First-principles data

GFN1-xTB (tight binding) run on InB3As4 [P-43m] finished: volume per atom = 16.4 Å3/atom
DFT-PBE run on PbAlAsSe [P4/mmm] finished: volume per atom = 24.5 Å3/atom